substrate-free film of 6 cation layers cut parallel to (100) from crystalline GeO₂ of the α-PbO₂ structure type (Pbcn), indices for (a, b, c) = (4.3, 5.3, 4.8) Å, 1 H₂O(ads) per 25 Å² on each side by r2SCAN+rVV10 (remark: not checked against measurements) → expansion (+) or contraction (−) of the 1–2 cation layer spacing relative to bulk (numbering starts at the outermost layer, both faces averaged) -0.4 %, expansion (+) or contraction (−) of the 2–3 cation layer spacing relative to bulk (numbering starts at the outermost layer, both faces averaged) -0.2 %, expansion (+) or contraction (−) of the 3–4 cation layer spacing relative to bulk (numbering starts at the outermost layer, both faces averaged) 0.1 %
Pca2_1 HfO₂ (011) slab in vacuum (8 cation layers), polar c axis, bare surfaces by r2SCAN+rVV10 (remark: this method missed its lab check; it may have no barrier to the lower form; only metastable) → deviation of the cation interplanar spacing d_1,2 from its bulk value (planes indexed from the surface with positive polarization charge) -24.8 %, deviation of the cation interplanar spacing d_2,3 from its bulk value (planes indexed from the surface with positive polarization charge) 13.9 %, deviation of the cation interplanar spacing d_3,4 from its bulk value (planes indexed from the surface with positive polarization charge) -4.2 %, deviation of the cation interplanar spacing d_4,5 from its bulk value (planes indexed from the surface with positive polarization charge) 14.7 %, deviation of the cation interplanar spacing d_5,6 from its bulk value (planes indexed from the surface with positive polarization charge) -16.7 %, deviation of the cation interplanar spacing d_6,7 from its bulk value (planes indexed from the surface with positive polarization charge) 15.1 %
freestanding rutile-type SnO₂ (P42/mnm) nanosheet with (110) faces and a thickness of 4 cation layers, 2×1 in-plane cell, uptake of 2 HF per face per 43 Å² by r2SCAN+rVV10 (remark: not checked against measurements) → expansion (+) or contraction (−) of the 1–2 cation layer spacing relative to bulk (numbering starts at the outermost layer, both faces averaged) -0.2 %, expansion (+) or contraction (−) of the 2–3 cation layer spacing relative to bulk (numbering starts at the outermost layer, both faces averaged) 0.0 %